Simulation summary

orthorhombic GaAlS3 (Cmc21)
functional: HSE06+D3
computed Eg: 3.6 eV